Crystal & Case & Theory & Remark & ²⁹Si principal hyperfine coupling constant (smallest in magnitude) [MHz] & Middle principal silicon-29 HFC value by magnitude [MHz] & Largest-magnitude principal value of the ²⁹Si hyperfine tensor [MHz] \\
\hline
Si & iron–aluminum defect pair ($\mathrm{Fe_{i}}$–$\mathrm{Al_{Si}}$), charge 0, spin 3/2, about Cs symmetry, nucleus: Si with 4 Si at 2.32 to 2.39 Å and 1 Fe at 2.50 Å, 2.5 Å from the atom with the most spin & hybrid DFT (HSE06) & the isotropic part lacks core polarization & 4.78 & 5.02 & 7.33 \\